First-principles data

AgF6FeK (space group C2) was studied in HSE12, where its largest local magnetic moment (spin contribution) equals 4.375 Bohr magnetons.
Within HSE06, Li4Ba2AsP3 (space group Amm2) is found to have a calculated electronic band gap of 0.85 eV.
MoPd3Rh5 (space group Imm2) was studied in r2SCAN-L (remark: doubtful: it includes the strain energy of another functional's geometry), where its excess enthalpy over a mechanical mixture of I4/mmm MoPd8 and I4/mmm MoRh8 equals 48.73 meV/atom.
Within rev-vdW-DF2, Hg on the Au site (10-fold site) in Au6Pd (space group P4/mmm) (1/24 substitution) (remark: doubtful: it includes the strain energy of another functional's geometry) is found to have a substitution energy of -0.14 eV.
Within PBEsol, In on the Sn site in Sn2Ta5V (space group P-4m2) (1/8 substitution) is found to have a density of electronic states g(E) within roughly 0.4 eV on either side of the Fermi level of 1.115 states/eV per atom.
I5In4Rb (space group I4/m) was studied in rVV10, where its calculated electronic band gap equals 1.69 eV.
Within LDA, HfSTe3W (space group Cm) (remark: doubtful: it includes the strain energy of another functional's geometry) is found to have a heat of formation of -0.50 eV/atom.
AlCoNbNi (space group F-43m) was studied in PBEsol, where its volume equals 12.9 Å³/atom.